First-principles data

hexagonal MnK$_2$F$_6$ by r2SCAN+U → ⟨V$_{Bader}$⟩(K) 18.3 Å3, ⟨V$_{Bader}$⟩(Mn) 6.1 Å3, ⟨V$_{Bader}$⟩(F) 14.4 Å3
Pt$_3$RhNi$_2$ (P4/mmm) by r²SCAN → ⟨V$_{Bader}$⟩(Ni) 9.9 Å3, ⟨V$_{Bader}$⟩(Rh) 13.6 Å3, ⟨V$_{Bader}$⟩(Pt) 16.2 Å3
TmRh₃B₂ (P6/mmm, hexagonal) by r²SCAN → ⟨V$_{Bader}$⟩(Tm) 14.2 Å3, ⟨V$_{Bader}$⟩(Rh) 15.9 Å3, ⟨V$_{Bader}$⟩(B) 7.8 Å3
In$_2$Ag$_3$Sr$_2$ (Cmcm) by r²SCAN → ⟨V$_{Bader}$⟩(Sr) 21.1 Å3, ⟨V$_{Bader}$⟩(Ag) 29.8 Å3, ⟨V$_{Bader}$⟩(In) 27.4 Å3
TlH$_2$Cl$_3$ (C2/c) by r²SCAN → ⟨V$_{Bader}$⟩(Tl) 32.4 Å3, ⟨V$_{Bader}$⟩(H) 3.1 Å3, ⟨V$_{Bader}$⟩(Cl) 32.7 Å3
Ti$_2$ZrPb$_3$O$_9$ (Pmm2) by r²SCAN → ⟨V$_{Bader}$⟩(Pb) 20.3 Å3, ⟨V$_{Bader}$⟩(Zr) 10.1 Å3, ⟨V$_{Bader}$⟩(Ti) 7.3 Å3, ⟨V$_{Bader}$⟩(O) 13.2 Å3
KC$_3$O$_4$N$_5$ (P2$_1$/c) by r²SCAN → ⟨V$_{Bader}$⟩(K) 20.4 Å3, ⟨V$_{Bader}$⟩(C) 8.2 Å3, ⟨V$_{Bader}$⟩(O) 16.2 Å3, ⟨V$_{Bader}$⟩(N) 11.4 Å3
RbKTeSe4 (Cm) by r2SCAN+rVV10 → ⟨V$_{Bader}$⟩(Rb) 26.6 Å3, ⟨V$_{Bader}$⟩(K) 21.9 Å3, ⟨V$_{Bader}$⟩(Te) 34.2 Å3, ⟨V$_{Bader}$⟩(Se) 33.2 Å3
ThLi$_2$P$_2$ (P$\bar{3}$m1) by r²SCAN → ⟨V$_{Bader}$⟩(Li) 3.8 Å3, ⟨V$_{Bader}$⟩(Th) 22.1 Å3, ⟨V$_{Bader}$⟩(P) 37.1 Å3
MnFe$_2$Ge (F$\bar{4}$3m) by r²SCAN → ⟨V$_{Bader}$⟩(Fe) 11.9 Å3, ⟨V$_{Bader}$⟩(Mn) 11.1 Å3, ⟨V$_{Bader}$⟩(Ge) 15.6 Å3
SnIn$_7$Sr$_2$ (P$\bar{4}$m2) by r²SCAN → ⟨V$_{Bader}$⟩(Sr) 23.4 Å3, ⟨V$_{Bader}$⟩(In) 31.0 Å3, ⟨V$_{Bader}$⟩(Sn) 33.5 Å3
NiHf2N2 (I4/mmm) by r²SCAN → ⟨V$_{Bader}$⟩(Ni) 13.9 Å3, ⟨V$_{Bader}$⟩(Hf) 11.3 Å3, ⟨V$_{Bader}$⟩(N) 10.9 Å3